First-principles data

r2SCAN+rVV10 predicts that Rb2PmUTe4 (P2/m, #10) has an effective electron mass at 2° to the ab-plane normal of 0.71 mₑ and an electron effective mass perpendicular to that direction of 0.38 mₑ.
r2SCAN+U predicts that NiCoCrO4 (P4_122, #91) has an ab-plane effective electron mass of 4.4 mₑ and an electron effective mass along [001] of 9.8 mₑ.
r²SCAN gives ScPaGe2O8 (I-4m2) an electron effective mass along [001] of 17 mₑ.
r2SCAN+U gives LaY3Mo4O14 (P-1) a me* at 7° from [110] of 0.88 mₑ, a me* at 25° from [1−1−1] of 2.2 mₑ and a me* at 12° from [01−1] of 4.8 mₑ.